* LaMgAg<sub>2</sub> (No. 166): r2SCAN Mg quadrupolar coupling constant C<sub>Q</sub> (absolute value) 8.76 MHz, highest ν<sub>NQR</sub>(Mg) 2.63 MHz, principal EFG component V<sub>zz</sub> at the Ag site 7.42 ×10²¹ V/m², asymmetry parameter η of the Ag EFG tensor 0.00
* rutile TaO<sub>2</sub>: r2SCAN O quadrupolar coupling constant C<sub>Q</sub> (absolute value) 1.16 MHz, highest ν<sub>NQR</sub>(O) 0.311 MHz
* ScMn2Al4 (I4/mmm): r2SCAN Mn quadrupolar coupling constant C<sub>Q</sub> (absolute value) 56.0 MHz, highest ν<sub>NQR</sub>(Mn) 16.8 MHz, principal EFG component V<sub>zz</sub> at the Al site -1.72 ×10²¹ V/m², asymmetry parameter η of the Al EFG tensor 0.16, Al quadrupolar coupling constant C<sub>Q</sub> (absolute value) 6.11 MHz, highest ν<sub>NQR</sub>(Al) 1.82 MHz
* CuScSnTe<sub>2</sub>Se (No. 63): r2SCAN Sc quadrupolar coupling constant C<sub>Q</sub> (absolute value) 6.11 MHz, highest ν<sub>NQR</sub>(Sc) 1.31 MHz, principal EFG component V<sub>zz</sub> at the Sn site 4.13 ×10²¹ V/m², asymmetry parameter η of the Sn EFG tensor 0.04, principal EFG component V<sub>zz</sub> at the Te site -7.19 ×10²¹ V/m², asymmetry parameter η of the Te EFG tensor 0.76
* CsRbGeSeS<sub>2</sub> (No. 12): r²SCAN+rVV10 Rb quadrupolar coupling constant C<sub>Q</sub> (absolute value) 8.96 MHz, highest ν<sub>NQR</sub>(Rb) 4.80 MHz, principal EFG component V<sub>zz</sub> at the Ge site -8.89 ×10²¹ V/m², asymmetry parameter η of the Ge EFG tensor 0.79, Ge quadrupolar coupling constant C<sub>Q</sub> (absolute value) 42.2 MHz, highest ν<sub>NQR</sub>(Ge) 6.66 MHz
* Mg(VO)<sub>2</sub>(PO<sub>4</sub>)<sub>2</sub> (No. 5): r²SCAN+U V quadrupolar coupling constant C<sub>Q</sub> (absolute value) 14.2 MHz, highest ν<sub>NQR</sub>(V) 3.04 MHz, principal EFG component V<sub>zz</sub> at the P site 1.57 ×10²¹ V/m², asymmetry parameter η of the P EFG tensor 0.79
* CsTiI<sub>3</sub> (No. 15): r²SCAN+U+rVV10 Ti quadrupolar coupling constant C<sub>Q</sub> (absolute value) 25.3 MHz, highest ν<sub>NQR</sub>(Ti) 5.14 MHz
* CoNi<sub>2</sub>PdAl<sub>4</sub> (No. 166): r2SCAN Ni quadrupolar coupling constant C<sub>Q</sub> (absolute value) 1.13 MHz, highest ν<sub>NQR</sub>(Ni) 0.567 MHz